DFT results

ZrSeTe (space group P21/m), Br substituting for Te, 6.25% Br | rVV10 | density of states within about 0.4 eV of the Fermi level 0.304 states/eV per atom
HfTi5Ni4Zn2 (space group I4/mmm) | r2SCAN | density of states within about 0.4 eV of the Fermi level 1.022 states/eV per atom